Ta2GaAl [Cmcm]; DFT (r2SCAN); calculated band-gap energy (incl. SOC) 0.00 eV
NiNa₂Br₄ [Cmmm, No. 65]; r2SCAN+U+rVV10 shifted to the HSE06 gap; refractive index n (λ → ∞) 1.79; high-frequency relative permittivity 3.20; index of refraction n for 589 nm light 1.83; optical birefringence (λ → ∞) 0.040; birefringence at 589 nm 0.049; ν_d 25
AuLa₂Ge₃ [Imm2, No. 44]; DFT (r2SCAN); plasma frequency ω_p 3.49 eV; Fermi velocity v_F (rms) 4.56 ×10⁵ m/s; electrical resistivity times electron MFP 20.2 ×10⁻¹⁶ Ω m²; lowest free-carrier plasma energy 2.83 eV; plasma frequency along the direction where it is highest 4.07 eV; ρλ product along the best axis 14.4 ×10⁻¹⁶ Ω m²
TlEuCl3 [Cmcm]; hybrid DFT (HSE06); calculated band gap 2.46 eV
Al₃Tl₂NaF₁₂ [R3̄m, No. 166]; r2SCAN+SOC; valence-band spin splitting 0.00 meV; k-linear spin-splitting coefficient of the valence band 0.00 eV Å; CB spin splitting 0.00 meV; conduction-band spin-splitting coefficient α 0.00 eV Å
Zn₃V [P4/mmm, No. 123]; DFT (r2SCAN); E_form -0.11 eV atom⁻¹
Al₂TlNaCl₈ [R3̄, No. 148]; r2SCAN+rVV10; K_0 18 GPa
NaLi3SiO4 [I41/a]; DFT (r2SCAN); conduction-band density-of-states effective mass 0.56 m_e; effective density of states in the conduction band at 300 K 1.1e+19 cm^-3; gap to the next-higher conduction band 1.77 eV; effective hole mass 13 m_e; density-of-states mass m_d* for holes 14 m_e; hole effective density of states (Nv) at 300 K 1.3e+21 cm^-3
SnRhZnS₄ [Imma, No. 74]; DFT (r2SCAN); absolute local spin moment on Rh including SOC 0.35 Bohr magnetons
In₂MgBa₂ [C2/m, No. 12]; DFT (r2SCAN); elastic constant C46 -1.4 GPa
Na3NiRh3S8 [R-3m]; DFT (r2SCAN); principal EFG component V_zz at the Na site -0.41 ×10²¹ V/m²; quadrupole asymmetry parameter for sodium 0.04; Na quadrupolar coupling magnitude 1.02 MHz; maximum sodium nuclear quadrupole resonance (NQR) frequency 0.511 MHz; principal EFG component V_zz at the Ni site 0.85 ×10²¹ V/m²; quadrupole asymmetry parameter for nickel 0.00
AuCu₂Ca₆ [Immm, No. 71]; DFT (r2SCAN); average Bader volume per Ca atom 18.8 Å³; average Bader volume per Cu atom 37.0 Å³; average Bader volume per Au atom 55.3 Å³
N₃H₁₂FeP₂O₆F₄ [P2₁/m, No. 11]; r2SCAN+U+rVV10; mean atoms-in-molecules (AIM) charge on N -1.16 e; mean atoms-in-molecules (AIM) charge on H 0.51 e; mean atoms-in-molecules (AIM) charge on Fe 2.11 e; mean atoms-in-molecules (AIM) charge on P 3.89 e; mean atoms-in-molecules (AIM) charge on O -1.53 e; mean atoms-in-molecules (AIM) charge on F -0.82 e
Ag₂Ba₂Se₃ [C2/m, No. 12]; r2SCAN+rVV10; conduction-band density-of-states effective mass 0.23 m_e; effective density of states in the conduction band at 300 K 2.7e+18 cm^-3; gap to the next-higher conduction band 0.71 eV; effective hole mass 0.75 m_e; density-of-states mass m_d* for holes 1.2 m_e; hole effective density of states (Nv) at 300 K 3.1e+19 cm^-3
Ti5VCo6 [Immm]; DFT (r2SCAN); V magnetic moment 1.33 Bohr magnetons
Nb₂Lu₂O₇ [Fd3̄m, No. 227]; DFT (r2SCAN); principal EFG component V_zz at the Lu site -23.4 ×10²¹ V/m²; quadrupole asymmetry parameter for lutetium 0.13; Lu quadrupolar coupling magnitude 1972 MHz; maximum lutetium nuclear quadrupole resonance (NQR) frequency 422 MHz; principal EFG component V_zz at the Nb site 4.22 ×10²¹ V/m²; quadrupole asymmetry parameter for niobium 0.61